DFT (r2SCAN) gives a Zn atom (neighbours O at 1.90, 1.92, 1.99 and 2.08 Å; nearest metal Zn at 2.83 Å) in amorphous In-Ga-Zn-O (In:Ga:Zn = 1:3:6) (pristine, quenched model 5) (remark: not checked against measurements; a learned potential made the glass) an initial-state Zn 1s binding-energy shift (relative to its element's mean in the defect-free film) of -0.05 eV.
r²SCAN ΔSCF predicts that an O atom (neighbours In at 2.12 Å (which has 5 O), In at 2.16 Å (5 O), In at 2.20 Å (6 O), In at 2.24 Å (5 O); 2.73 Å from the defect) at an O vacancy holding one H (charge -1; as H on metal; the missing O was bonded to 4 In; nearest metals In at 2.1 Å, In at 2.1 Å, In at 2.5 Å, In at 2.6 Å and In at 2.8 Å) in amorphous In-Ga-Zn-O (In:Ga:Zn = 3:1:1) (remark: not checked against measurements; a learned potential made the glass; it may ionize in a larger cell; metals trap two of the electrons, and in HSE06 such forms are almost never as stable as charge +1; without the cell's charged background, about 0.2 eV higher per unit of positive charge) has a core-level O 1s binding-energy shift (relative to its element's mean in the defect-free film) of -0.57 eV.
RPBE//rev-vdW-DF2 predicts that loss of one H atom from adsorbed CH3CCH3 to the surface, forming CH3CCH2* and H*, on Al-terminated NiAl(100) (remark: not checked against measurements) has a reaction energy (each species adsorbed separately) of -0.19 eV.
DFT (r2SCAN) gives an O atom (bonded to 2 In and 1 Ga; 3.37 Å from the defect) at an O vacancy (charge 0; the missing O was bonded to 3 Ga; nearest metals Ga at 1.4 Å, Ga at 1.9 Å, Ga at 2.3 Å, In at 3.4 Å and Ga at 3.7 Å) in a-InGaO (In:Ga = 1:1) (remark: not checked against measurements; a learned potential made the glass; with the core hole its sign may differ) an initial-state O 1s binding-energy shift (relative to its element's mean in the defect-free film) of 0.07 eV and an initial-state O 1s binding-energy shift (relative to the same atom without the defect) of -0.38 eV.
r²SCAN+rVV10 predicts that cation–anion co-doped tetragonal ZrO2 (P42/nmc) with Sc on 6.25% of cation sites and Cl on 3.12% of anion sites (σ = 0, single SQS configuration, Zr30Sc2O62Cl2) (remark: the tetragonal cell is distorted, and is tetragonal only on average) has an effective coordination number of Sc of 5.7, a mean bond length of Sc of 2.121 Å, an effective coordination number of Zr of 6.3, a mean bond length of Zr of 2.142 Å, an effective coordination number of O of 3.2 and a mean bond length of O of 2.140 Å.
rev-vdW-DF2 predicts that solid Os(C10H22N2)O2 (C10H22N2 has SMILES CC(C)(C)[N-]CC[N-]C(C)(C)C) (molecular crystal, space group Pbcn, 4 formula units per primitive cell) has a mean Os-O bond length of 1.754 Å, a mean Os-N bond length of 1.899 Å, a shortest intermolecular H-H contact of 2.04 Å, a shortest intermolecular O-H contact of 2.52 Å, a shortest intermolecular N-H contact of 2.80 Å and a shortest intermolecular Os-C contact of 4.22 Å.
RPBE//rev-vdW-DF2 predicts that the reaction N2H4* → 2 NH2* on Ir(111) precovered with 2.9 CH2CHCH2 per nm² (1.03 nm² cell) (remark: the layer rearranges into a higher form than its reference, and a lower one may exist) has an activation barrier from the adsorbed reactant of 0.46 eV, a reverse activation barrier from the separately adsorbed products of 1.48 eV and an energy of the transition state less that on the clean surface, both relative to the gas of 1.08 eV.
ωB97X-D3(BJ) gives the gas-phase protolysis ScH2Br + H2 → ScH3 + HBr a Sc-Br distance (reacting bond in the first reactant) of 2.44 Å, a Sc-Br Mayer bond order (reacting bond in the first reactant) of 1.01, a Hirshfeld charge on the Sc in the first reactant of 0.69 e, a H-H distance (reacting bond in the second reactant) of 0.76 Å and a H-H Mayer bond order (reacting bond in the second reactant) of 1.00.
ωB97M-V//ωB97X-D3(BJ) predicts that gaseous YCp2Br (name: bromobis(cyclopentadienyl)yttrium) has a change in the cation's energy on relaxing from the neutral's geometry of -0.29 eV and a change in the anion's energy on relaxing from the neutral's geometry of -0.12 eV.
r²SCAN+rVV10 gives bare Mo(211) following bromine adsorption, 2.1 × 10¹⁴ cm⁻² Br added (A = 0.97 nm² per surface cell) (remark: from a provisional projection; its electronic state is in doubt; r2SCAN+rVV10's magnetism here may be an artefact) a mean Br-Mo ICOHP (added Br bonded to 2 Mo) of -2.55 eV and a mean Br-Mo bond order ICOBI (added Br bonded to 2 Mo) of 0.41.
ωB97M-V/SMD//B3LYP-D4 gives the HF/H3PO4-driven Si-O bond-breaking step of Si(OH)2-O within the strained SiO2 model ring Si(OH)2O(SiH2O), in water (reactants plus 3 explicit H2O, preformed etchant complex conc. 1 M, associative mechanism) (remark: this method missed its lab check; the change with temperature is unreliable) a Gibbs energy barrier at 80 °C (largest rise from the reactants or any minimum reached first) of 33.0 kJ/mol, a log10 of the Eyring rate per bond in s⁻¹ (80 °C, 1 mol/L of preassociated etchant) of 8.0, a Gibbs energy barrier at 160 °C (largest rise from the reactants or any minimum reached first) of 48.7 kJ/mol and a log10 of the Eyring rate per bond in s⁻¹ (160 °C, 1 mol/L of preassociated etchant) of 7.1.
rev-vdW-DF2 gives the reaction TiCpCl3* + H* → TiCl3* + CpH* on Si/Ti-terminated C54-TiSi2(131) (axes a < b < c) (remark: this method missed its lab check; the saddle is only one stage's, and another may be higher; DFT didn't follow the whole path) an activation barrier from the separately adsorbed reactants of 1.52 eV.
r²SCAN on r²SCAN+rVV10 geometries gives an F atom (bonded to C, and to Hf of the surface; F-C 1.43 Å, F-surface Hf 2.43 Å) of intact adsorbed hexafluorobutadiene on pristine monoclinic HfO2(001) (surface coverage 0.95 nm⁻²) (remark: the surface is metastable, as it has a lower form; at best metastable, as a reacted form is lower; a bond of the surface opens) a Bader charge of F (ground state) of -0.68 e, a Bader charge of F (with the core hole, counting its charge) of 0.01 e and an adsorbate's gain of Bader electrons with the core hole (which overstates the charge transfer) of 0.16.
rev-vdW-DF2 predicts that atomic Al adsorbed on Al/Co-terminated CoAl(110) precovered with 5.5 P per nm² (lateral cell area: 0.91 nm²) has a shortest bond from adsorbate Al to surface P of 2.44 Å, a shortest bond from adsorbate Al to surface Al of 2.69 Å and a shortest bond from adsorbate Al to surface Co of 2.91 Å.
DFT (r2SCAN) gives an O atom (bonded to 3 Ga; 2.32 Å from the defect) at an O vacancy holding two H (charge 0; as two H on metals; the missing O was bonded to 2 Ga and 1 Zn; nearest metals Zn at 1.7 Å, Ga at 2.3 Å, Ga at 2.3 Å, Zn at 3.4 Å and Ga at 3.4 Å) in a-GaZnO (Ga:Zn = 1:2) (remark: such values missed their lab check; a learned potential made the glass) a quadrupole coupling C_Q of ¹⁷O of 5.18 MHz and a field-gradient asymmetry η of 0.26.
r²SCAN+rVV10 gives the band of the antisymmetric B-H stretch of BH2 bonded to two Ge (one mode per cell) at the reacting site after the step BH3(g) → BH2* + H* (at the two atoms of one dimer (bare Ge and bare Ge)) on clean Ge(001)-2×1 (2.6 nm² cell) (remark: other bonds also changed, which the equation doesn't show; the product may have lower forms) a mean length of the stretching bonds of 1.201 Å and a Cartesian force constant between the bond's two atoms (along the bond) of 20.7 eV/Å².
r²SCAN ΔSCF on r²SCAN+rVV10 geometries gives an F atom (bonded to Ta, and to Al of the surface; one of 3 alike) of intact adsorbed TaF5 on bare α-Al2O3 (0001) substrate (surface coverage 0.73 nm⁻²) (remark: not checked against measurements) a core-level F 1s binding-energy shift (relative to F bonded to Ta in gaseous TaF5, a mean over 5 such atoms) of -1.72 eV, an initial-state part of the F 1s shift (relative to F bonded to Ta in gaseous TaF5, a mean over 5 such atoms) of -0.86 eV and a final-state (screening) part of the F 1s shift (relative to F bonded to Ta in gaseous TaF5, a mean over 5 such atoms) of -0.86 eV.
r²SCAN+rVV10//rev-vdW-DF2 predicts that the reaction SiClF2* → SiF2* + Cl* on Si-terminated HfSi(210) (axes b < c < a) (remark: the same calculation in rev-vdW-DF2 missed its lab check) has an activation barrier from the adsorbed reactant of 0.13 eV.
DFT (r2SCAN) predicts that an ordered alloy with Si on 1 of 8 In sites in InP [F-43m] (neutral In7SiP8 cell of symmetry F-43m, in tension along [111], other stresses relaxed) (remark: not checked against measurements; earlier instabilities weren't tested) has an ideal tensile strength (first peak of the true stress) of 11.5 GPa, an engineering tensile strain at the peak stress of 17.5 % and a change in the ideal tensile strength from the pure host's of -8.9 %.
harmonic transition-state theory on optB88-vdW//rev-vdW-DF2 predicts that the reaction SiCl4* → SiCl3* + Cl* on Si-terminated PtSi(011) (axes b < a < c) precovered with 10.1 Pt per nm² (1.58 nm² cell) (remark: the same calculation in rev-vdW-DF2 missed its lab check on clean surfaces' barriers; the surface itself rearranges; an adsorbed state may be short-lived) has a log10 of the backward rate constant in s⁻¹ (300 °C, per site at unit coverages) of -4.6.
DD-r²SCAN gives a phosphorus–magnesium defect pair (P_Si–Mg_Si) in quartz (SiO2) [No. 154] (energetically preferred configuration in each charge state) (remark: not checked against measurements) a lowest principal value of the elastic dipole (positive if it expands the crystal) (charge -1, Fermi level at the valence band top) of -2.4 eV, a middle principal value of the elastic dipole (positive if it expands the crystal) (charge -1, Fermi level at the valence band top) of 0.3 eV and a highest principal value of the elastic dipole (positive if it expands the crystal) (charge -1, Fermi level at the valence band top) of 8.1 eV.
PBEsol ΔSCF on HSE06 geometries gives a Si atom (bonded to 2 O at 1.62 to 1.74 Å and 2 C at 1.86 to 1.88 Å; 1.9 Å from the defect's centre; 0.7 Å into the 4H-SiC from the interface) at a C vacancy (charge 0; 0.8 Å into the 4H-SiC from the interface) in a stack of SiO2/4H-SiC(11-20) (remark: atoms' shifts narrowly missed their lab check; one small model of the interface; atoms move off their sites; the frozen core made Si's shifts 12% too large in test molecules) a core-level Si 2p binding-energy shift (relative to the mean line inside the 4H-SiC without the defect) of 1.45 eV, an initial-state part of the Si 2p shift (relative to the mean line inside the 4H-SiC without the defect) of 0.99 eV and a final-state (screening) part of the Si 2p shift (relative to the mean line inside the 4H-SiC without the defect) of 0.46 eV.
harmonic transition-state theory on rev-vdW-DF2 gives *Mo(NH2)(PF3) → *Mo(PF3) + *NH2 on β-Mo2N(001) (Mo/N-terminated) (remark: this method missed its lab check on barriers; only an estimate, as no saddle converged) a log10 of the forward rate constant in s⁻¹ (200 °C) of 6.8, a log10 of the forward rate constant in s⁻¹ (300 °C) of 8.0 and a log10 of the forward rate constant in s⁻¹ (400 °C) of 8.8.
ωB97M-V/SMD//B3LYP-D4 predicts that aqueous-phase Sc–N bond scission by HF + H3O⁺ in the ScN model cluster Sc(OH)F(H2O)-NHSc(OH)2(H2O) (microsolvated by 3 additional H2O, c(preassociated etchant) = 1 mol/L, entering ligand first adds to the metal center) (remark: this method missed its lab check; includes the metal's uptake of water; the metal may hold too few waters; forms with a further bridge, which can be much lower, were left out) has a Gibbs energy of the reactant complex relative to the separated reactants (25 °C) of -178.7 kJ/mol, a Gibbs energy of the first transition state relative to the separated reactants (Sc-F forms, 25 °C) of -145.0 kJ/mol, a Gibbs energy of the intermediate relative to the separated reactants (with the bond whole and a new group other than water on the metal, 25 °C) of -211.3 kJ/mol, a Gibbs energy of the second transition state relative to the separated reactants (Sc-N breaks and H transfer, 25 °C) of -152.7 kJ/mol and a Gibbs energy of the product complex relative to the separated reactants (25 °C) of -267.0 kJ/mol.
HISS predicts that a manganese–germanium defect pair (Mn_Ga–Ge_Ga) in alpha-GaN (M_tot = 3 μ_B at q = +2, M_tot = 4 μ_B at q = +1) (remark: the pair isn't bound at some charges; this method missed its lab check) has a transition level above valence band (+2/+1) of 0.44 eV and a transition level below conduction band (+2/+1) of 3.62 eV.
rev-vdW-DF2 gives HCl* dissociation to Cl* + H* on Si-terminated CoSi2(111) at a preadsorbed N density of 5.4 nm⁻² (lateral cell area: 1.12 nm²) (remark: the surface itself rearranges; counts from the reactant's rearranged layer; may include a further rebuilding of the surface; the layer is metastable) a Cl-H distance in the transition state (breaking bond) of 1.48 Å, a magnitude of the transition state's imaginary frequency (rigid slab) of 519 cm-1, a net Bader charge on the adsorbate in the transition state of -0.20 e and a zero-point correction to the forward barrier of -0.09 eV.
PBEsol ΔSCF on r²SCAN+rVV10 geometries predicts that a surface Zr atom (bonded to 5 O, and to F of the adsorbate; 0.7 Å below the adsorbate-free surface's top heavy atom) beside the adsorbed product of the step WF5* → WF4* + F* (earlier: WF6 dissociates at its bond to F) on pristine monoclinic ZrO2(-111) (surface coverage 0.75 nm⁻²) (remark: its lab check passed, but had no case like this; the product may have lower forms; less sure for a transition metal in a compound) has a core-level Zr 3d5/2 binding-energy shift (relative to the substrate's own line) of 0.00 eV.
DFT (r2SCAN) predicts that a self-supporting film (orientation (001), thickness 0.59 nm) of TaAs [No. 109] (4 atomic layers thick, inequivalent surfaces, Ta-terminated top covered by an ordered hydrogen overlayer at 8.4 atoms nm⁻², T = 300 K, current ∥ the more conductive in-plane ⟨100⟩ axis) (remark: not checked against measurements; magnetic here, unlike the bulk, perhaps spuriously; functionals differ widely on its moments) has a ballistic conductance per width of 2.73 G₀/nm, a ballistic conductance per cross-sectional area of 0.361 ×10¹⁵ S/m², a ratio to the bulk's ballistic conductance per area of 8.85, a ratio to the bulk's conductivity (at the same constant relaxation time) of 6.61, a share of the ballistic conductance in the majority spin channel of 54 % and a ratio to the clean film's ballistic conductance (along the same crystal direction) of 0.616.
transition-state theory on r²SCAN+rVV10 predicts that a stepped Au(100) surface with a single Cu adatom at a close-packed step (remark: this method missed its lab check on barriers) has a rate per path of hopping on the terrace (25 °C) of 0.015 s⁻¹, a rate per path of hopping on the terrace (100 °C) of 12 s⁻¹, a rate per path of hopping on the terrace (250 °C) of 25000 s⁻¹ and a rate per path of hopping on the terrace (400 °C) of 1.7e+06 s⁻¹.
hybrid DFT (HSE06) gives silicon-site rhodium (Rh_Si) in β-SiC (3C polytype, charge -1, spin 1, about Cs symmetry, nucleus: Rh with 4 C at 2.02 Å, part of the defect and with the most spin) (remark: the ground state is unsure) a net spin on the atom (in its Voronoi cell) of 0.644 electrons, a net s spin on the atom (in its PAW sphere) of 0.001 electrons, a net p spin on the atom (in its PAW sphere) of 0.079 electrons and a net d spin on the atom (in its PAW sphere) of 0.452 electrons.
RPBE on rescaled r²SCAN geometries gives the In-Mn pair (In on Ag's site and Mn on Ag's site) in Ag [Fm-3m] (108-site supercell, 2.97 Å apart, on lattice sites 2.90 Å apart, sharing 4 host neighbours) (remark: the same calculation in r2SCAN missed its lab check on indium's pairs in Cu and Ag) a binding energy (positive if they attract) of 0.004 eV.
DFT (r2SCAN) gives the F-43m InSb host with calcium incorporated at 3.12% of the indium lattice positions (4.5×10²⁰ cm⁻³) (charge-neutral periodic doping, cell fixed to the undoped r2SCAN+rVV10 lattice, dopant site symmetry -43m) (remark: not checked against measurements) a mean nearest-neighbor distance of Ca of 2.984 Å, a displacement of Ca from the lattice site of 0.00 Å and a mean nearest-neighbor distance of the replaced atom in the undoped host of 2.824 Å.